Calculated properties

tin iridium bromide (SnIrBr5) (space group P21) was studied in r2SCAN meta-GGA, where its modulus of rigidity equals 4 GPa and its tensile modulus equals 11 GPa.
γ-Nb4N3 (space group I4/mmm) was studied in r2SCAN meta-GGA, where its modulus of rigidity equals 156 GPa and its tensile modulus equals 398 GPa.
Within r2SCAN+rVV10, LiCaYMg3N4 (space group P3m1) is found to have a modulus of rigidity of 87 GPa and a tensile modulus of 211 GPa.
barium zinc gallium nitride (BaZn2Ga2N4) (space group P42/m) was studied in DFT (PBEsol), where its modulus of rigidity equals 69 GPa and its tensile modulus equals 178 GPa.
thallium indium zirconium oxide (Tl3InZr2O10) (space group P-1) was studied in r2SCAN meta-GGA, where its modulus of rigidity equals 52 GPa and its tensile modulus equals 139 GPa.
Nb3C2O2 (space group R-3m) was studied in r2SCAN meta-GGA, where its modulus of rigidity equals 82 GPa and its tensile modulus equals 197 GPa.
Within r2SCAN meta-GGA, zinc vanadium oxide (Zn3V2O8) (space group P21/c) is found to have a modulus of rigidity of 27 GPa and a tensile modulus of 71 GPa.
Within r2SCAN meta-GGA, HfZrC2 (space group Fd-3m) is found to have a modulus of rigidity of 183 GPa and a tensile modulus of 437 GPa.
nickel rhodium oxide (Ni17Rh2O20) (space group P-1) was studied in r2SCAN+U, where its modulus of rigidity equals 98 GPa and its tensile modulus equals 254 GPa.
Sr2BeSb2 (space group P42/mcm) was studied in r2SCAN+rVV10, where its modulus of rigidity equals 27 GPa and its tensile modulus equals 67 GPa.
zirconium tantalum carbide (Zr3TaC4) (space group Pm-3m) was studied in r2SCAN meta-GGA, where its modulus of rigidity equals 197 GPa and its tensile modulus equals 471 GPa.
BeAu2O4 (space group I41/a) was studied in r2SCAN+rVV10, where its modulus of rigidity equals 66 GPa and its tensile modulus equals 174 GPa.
Within r2SCAN meta-GGA, cobalt germanide (Co3Ge) (space group Fm-3m) is found to have a modulus of rigidity of 81 GPa and a tensile modulus of 215 GPa.
La4Ni3Ir intermetallic (space group Pmm2) was studied in r2SCAN meta-GGA, where its modulus of rigidity equals 15 GPa and its tensile modulus equals 42 GPa.
Within r2SCAN meta-GGA, potassium oxide (K2O2) (space group P-62m) is found to have a modulus of rigidity of 17 GPa and a tensile modulus of 43 GPa.
Within r2SCAN meta-GGA, SrLaSiO3N (space group Pnma) is found to have a modulus of rigidity of 38.3 GPa and a tensile modulus of 104 GPa.
Within r2SCAN meta-GGA, HfPd2Pt6 intermetallic (space group P-31m) is found to have a modulus of rigidity of 75 GPa and a tensile modulus of 204 GPa.
Within r2SCAN+rVV10, SrCaYAgHg2O6 (space group P21/m) is found to have a modulus of rigidity of 22 GPa and a tensile modulus of 58 GPa.
Ir8Ge7B (space group Pm) was studied in r2SCAN meta-GGA, where its modulus of rigidity equals 75 GPa and its tensile modulus equals 198 GPa.
W3TeS5 (space group Cmc21) was studied in r2SCAN+rVV10, where its modulus of rigidity equals 38 GPa and its tensile modulus equals 92 GPa.
BiVMoO7 (space group P21) was studied in r2SCAN+rVV10, where its modulus of rigidity equals 44 GPa and its tensile modulus equals 104 GPa.
Within r2SCAN meta-GGA, La3ThTi2V2O12 (space group P1) is found to have a modulus of rigidity of 73 GPa and a tensile modulus of 192 GPa.
Within r2SCAN meta-GGA, Ta2Be17 intermetallic (space group R-3m) is found to have a modulus of rigidity of 168 GPa and a tensile modulus of 366 GPa. When it is measured, the Young's modulus is 310 GPa (266 K).
barium lanthanum aluminum nitride (BaLa5Al2N2) (space group P4/mmm) was studied in r2SCAN meta-GGA, where its modulus of rigidity equals 37 GPa and its tensile modulus equals 91 GPa.
Within r2SCAN+U, magnesium vanadium oxide (Mg4V2O9) (space group Ibam) is found to have a modulus of rigidity of 25 GPa and a tensile modulus of 62 GPa.
Within r2SCAN meta-GGA, manganese cobalt germanide (Mn2Co3Ge) (space group P-3m1) is found to have a modulus of rigidity of 115 GPa and a tensile modulus of 292 GPa.
Within r2SCAN meta-GGA, calcium magnesium oxide (CaMg3O4) (space group P63/mmc) is found to have a modulus of rigidity of 106 GPa and a tensile modulus of 258 GPa.
Within r2SCAN+rVV10, Pd3Pb3Bi4 intermetallic (space group Cmcm) is found to have a modulus of rigidity of 13 GPa and a tensile modulus of 36 GPa.
Within r2SCAN meta-GGA, zirconium nickel tin antimonide (Zr15Ni16Sn14Sb2) (space group I-42m) is found to have a modulus of rigidity of 61 GPa and a tensile modulus of 157 GPa.
lutetium niobium selenide (LuNb4Se8) (space group P63/mmc) was studied in r2SCAN+rVV10, where its modulus of rigidity equals 45 GPa and its tensile modulus equals 111 GPa.
Within r2SCAN+rVV10, K2PbSnBr2Cl4 (space group P1) is found to have a modulus of rigidity of 6 GPa and a tensile modulus of 16 GPa.
titanium tungsten carbide (TiW2C2) (space group R-3m) was studied in r2SCAN meta-GGA, where its modulus of rigidity equals 154 GPa and its tensile modulus equals 396 GPa.